Cs2HfF4Cl2 [C2/m, No. 12] | r²SCAN (remark: doubtful) | harmonic mean of the directional hole effective masses: 3.350 m_0
davemaoite (CaSiO3) [Pm-3m, No. 221], at p = 6 GPa | DFT-LDA | harmonic mean of the directional hole effective masses: 0.847 m_0
Sr2HfPtO6 [Fm-3m, No. 225], at p = 10 GPa | TASK (remark: doubtful) | harmonic mean of the directional hole effective masses: 1.601 m_0
Cs2GeTe2 [Ibam, No. 72] | r²SCAN (remark: doubtful) | harmonic mean of the directional hole effective masses: 0.757 m_0
NiCo2HfO6 [R3, No. 146], +1.6% biaxial strain parallel to (0001) | HSE (remark: doubtful) | harmonic mean of the directional hole effective masses: 6.452 m_0
C26H12S8 [P-1, No. 2] | HSE06+D3(BJ) (remark: doubtful) | harmonic mean of the directional hole effective masses: 1.138 m_0
C6H14O5 [C2], at 3 GPa | r2SCAN+D3(BJ) (remark: doubtful) | harmonic mean of the directional hole effective masses: 1.965 m_0
Na2CdBr4 [Cmmm, No. 65], uniaxially strained by -0.75% along [001] | r²SCAN (remark: doubtful) | harmonic mean of the directional hole effective masses: 1.903 m_0
ordered Sr0.5Ca0.5Cu2O2 [I-4m2, No. 119], +2.25% [100]/[001] shear strain | DFT-LDA (remark: doubtful: the cells may differ in a second way, such as a distortion that only some of them made, so their differences needn't come from the stated change) | harmonic mean of the directional hole effective masses: 0.691 m_0
C8H8OS2 [P-1, No. 2], +1.5% biaxial strain parallel to (001) | TASK (remark: doubtful) | harmonic mean of the directional hole effective masses: 5.625 m_0
Li3TaO4 [Pmn21], at 7.5 GPa | GGA-PBEsol | harmonic mean of the directional hole effective masses: 2.047 m_0
XeC2O4F2 [C2/m, No. 12] | HSE06+D3(BJ) (remark: doubtful) | harmonic mean of the directional hole effective masses: 4.865 m_0
Mg6Te5Se [C2/m], -3.6% uniaxial strain along [010], other dimensions held | WC | harmonic mean of the directional hole effective masses: 0.304 m_0 | energy difference ΔE with respect to the unstrained lattice: 10.51 meV/atom | uniaxial stress (+ tensile, − compressive): -3.869 GPa
HfSnO4 [P4/nmm, No. 129] | HLE17 (remark: doubtful) | harmonic mean of the directional hole effective masses: 1.111 m_0
AsInPbCl6 [P312, No. 149], constrained to the ScInPbCl6 lattice | GGA-PBEsol | harmonic mean of the directional hole effective masses: 0.524 m_0
Ba2SH2 [I4/mmm] | r²SCAN (remark: doubtful) | harmonic mean of the directional hole effective masses: 1.876 m_0
Sn8TeSe7 [Cm] | DFT-LDA | harmonic mean of the directional hole effective masses: 0.394 m_0
C14H12Cl6Si2 [P-1] | HSE06+D3 (remark: doubtful) | harmonic mean of the directional hole effective masses: 4.907 m_0
GeH2Br2 [C2/m, No. 12], constrained to the GeH2Cl2 lattice | HSE (remark: doubtful) | harmonic mean of the directional hole effective masses: 1.432 m_0
CsKS [Pnma, No. 62] | r²SCAN (remark: doubtful) | harmonic mean of the directional hole effective masses: 1.891 m_0
C8H6N2O2S4 [P-1, No. 2], at p = 1.5 GPa | r2SCAN-L | harmonic mean of the directional hole effective masses: 0.743 m_0
GaAl6NAs6 [Cm], on the lattice of GaAl6NP6 | GGA-PBEsol (remark: doubtful: the gap is so narrow that the bands may be inverted) | harmonic mean of the directional hole effective masses: 0.345 m_0
Hf2Sn3Se10 [P-3m1, No. 164] | rev-vdW-DF2 | harmonic mean of the directional hole effective masses: 0.561 m_0
ordered Li4Sn0.5Ge0.5O4 [Amm2, No. 38], +1.5% [010]/[001] shear strain | r²SCAN | harmonic mean of the directional hole effective masses: 1.573 m_0 | median optical transition energy: 10.25 eV | energy difference ΔE with respect to the unstrained lattice: 0.295 meV/atom | stress in shear: 0.615 GPa
BaHfAsPO8 [Cm], +1.6% biaxial strain in the (100) plane | r²SCAN (remark: doubtful) | harmonic mean of the directional hole effective masses: 3.776 m_0
ordered PbZr0.5Ti0.5O3 [P4/mmm, No. 123] | TASK (remark: doubtful) | harmonic mean of the directional hole effective masses: 0.531 m_0
MgZrO3 [P4mm, No. 99] | MS2 (remark: doubtful) | harmonic mean of the directional hole effective masses: 1.610 m_0
ordered ZrGe0.5Si0.5O4 [I-4, No. 82] | r²SCAN | harmonic mean of the directional hole effective masses: 1.567 m_0
MoAsF6 [R-3, No. 148] | MGGAC | harmonic mean of the directional hole effective masses: 2.772 m_0 | maximum site-projected spin moment: 2.612 Bohr magnetons
Li2PtF6 [Fm-3m] | r²SCAN (remark: doubtful) | harmonic mean of the directional hole effective masses: 3.006 m_0
In2GaSe2S [P3m1, No. 156] | rev-vdW-DF2 | harmonic mean of the directional hole effective masses: 0.124 m_0 | G_Hill: 16.07 GPa | Young's modulus (Voigt–Reuss–Hill average): 40.49 GPa | C11: 72.98 GPa | C12: 22.10 GPa
SrCF [C2/m], -4.5% biaxial strain in the (001) plane | HSEsol (remark: doubtful) | harmonic mean of the directional hole effective masses: 5.074 m_0